Computed values

Cu4Co2SiGeO10 (Cm) was studied in DFT-PBEsol (remark: doubtful), where its energy of mixing from Cu2CoSiO5 and Cu2CoGeO5 in the C2/m structure equals 0.855 meV/atom.